Calculated properties

DFT-r2SCAN predicts that inverse perovskite Lu3InN has a resistivity at 300 K of a square wire 8 nm wide in r2SCAN of 51.9 μΩ cm.
r2SCAN, Reuss's bound at 300 K predicts that V3Cr3GaGe (vanadium chromium gallium germanide) in No. 206 has a Reuss bulk modulus at 300 K by r2SCAN of 98.5 GPa.
r2SCAN+rVV10, from the Fermi surface predicts that SnBi3Sb6 in P1 has a mean plasma frequency of 3.65 eV.
G0W0 from r2SCAN predicts that Ag5Te4 (silver telluride) in No. 25 (start: r²SCAN) has a lifetime of electrons at 2 eV by G0W0 of 14.8 fs, an inelastic mean free path of electrons at 2 eV by G0W0 of 5.7 nm, a lifetime of holes at 2 eV by G0W0 of 1.9 fs, an inelastic mean free path of holes at 2 eV by G0W0 of 0.7 nm and an inelastic mean free path of electrons at 5 eV by G0W0 of 0.9 nm.